First-principles data

| Formula | System | Functional | Remark | Result |
|---|---|---|---|---|
| amorphous Ga-Zn-O with Ga:Zn = 2:1 | O atom (bonded to 3 Ga; 3.11 Å from the defect) at an O vacancy (charge 0; the missing O was bonded to 2 Ga and 2 Zn; nearest metals Zn at 2.1 Å, Ga at 2.2 Å, Ga at 2.2 Å, Zn at 2.3 Å and Ga at 3.5 Å) | r2SCAN | not checked against measurements; a learned potential made the glass; with the core hole its sign may differ | initial-state O 1s core-level binding energy shift relative to the O average in the defect-free film -0.41 eV; O 1s BE shift (initial state only, same atom, defective minus pristine) 0.11 eV |
| amorphous In-Ga-Zn oxide (In:Ga:Zn = 3:2:1) | O atom (neighbours Ga at 1.89 Å (which has 4 O), In at 2.22 Å (6 O), Zn at 2.25 Å (5 O), In at 2.46 Å (6 O), In at 2.54 Å (4 O); 3.01 Å from the defect) at an O vacancy (charge 0; the missing O was bonded to 1 In, 1 Ga and 1 Zn; nearest metals In at 1.8 Å, Ga at 2.5 Å, Zn at 2.6 Å, Zn at 2.7 Å and In at 3.3 Å) | r2SCAN | not checked against measurements; a learned potential made the glass; it may ionize in a larger cell; with the core hole its sign may differ | initial-state O 1s core-level binding energy shift relative to the O average in the defect-free film 0.08 eV; O 1s BE shift (initial state only, same atom, defective minus pristine) -0.41 eV |
| low-density a-InGaZnO4 model with ρ = 5.53 g·cm⁻³ | O atom (bonded to 1 In, 1 Ga and 1 Zn; 3.21 Å from the defect) at interstitial H (charge +1; as a hydroxyl; nearest metals Ga at 2.3 Å, Zn at 2.3 Å, Zn at 2.7 Å, Ga at 2.8 Å and In at 3.0 Å) | r2SCAN | not checked against measurements; a learned potential made the glass; without the cell's charged background, about 0.2 eV higher per unit of positive charge; with the core hole its sign may differ | initial-state O 1s core-level binding energy shift relative to the O average in the defect-free film -0.03 eV; O 1s BE shift (initial state only, same atom, defective minus pristine) 0.24 eV |
| amorphous In-Ga-O with In:Ga = 1:5 | O atom (bonded to 3 Ga; 3.57 Å from the defect) at an O vacancy (charge +2; the missing O was bonded to 3 Ga; nearest metals Ga at 1.4 Å, Ga at 2.2 Å, Ga at 2.4 Å, Ga at 3.4 Å and Ga at 3.5 Å) | r2SCAN | not checked against measurements; a learned potential made the glass; the structure isn't a minimum in HSE06; includes a lasting rearrangement of the glass; without the cell's charged background, about 0.2 eV higher per unit of positive charge; with the core hole its sign may differ | initial-state O 1s core-level binding energy shift relative to the O average in the defect-free film 1.05 eV; O 1s BE shift (initial state only, same atom, defective minus pristine) 0.59 eV |
| amorphous indium gallium zinc oxide with an atomic ratio of In:Ga:Zn = 1:4:1 | O atom (neighbours Ga at 1.82 Å (which has 4 O), Ga at 1.88 Å (5 O), Zn at 2.06 Å (5 O)), non-defective cell, melt-quench realization 8 | r2SCAN | not checked against measurements; a learned potential made the glass | initial-state O 1s core-level binding energy shift relative to the O average in the defect-free film -0.30 eV |